First-principles data

HSE predicts that Ti2NbCo6Ni3 in R3m (under biaxial strain of +0.5% in the (11-20) plane) has a calculated band gap Eg of 0.00 eV.